- surface reaction N(CH3)2_ads → CH3NCH2_ads + H_ads on single-crystal W(110): harmonic transition-state theory on rev-vdW-DF2 (remark: this method missed its lab check on barriers) base-10 logarithm of the forward reaction rate constant in s⁻¹ at 200 °C 8.7, base-10 logarithm of the forward reaction rate constant in s⁻¹ at 300 °C 9.4, base-10 logarithm of the forward reaction rate constant in s⁻¹ at 400 °C 9.9, log10(k_rev/s⁻¹) at 300 °C, per site at unit coverages 0.4
- hydroxylated m-ZrO2(-111) with 2.3 terminal OH, 2.3 bridging OH and 2.3 adsorbed H2O per nm², band of the scissor of OH2 bonded to Zr (3 modes per cell), cell area 1.3 nm²: r²SCAN+rVV10 (remark: not checked against measurements) IR band intensity per simulation cell (electric field along the surface normal) 11 km/mol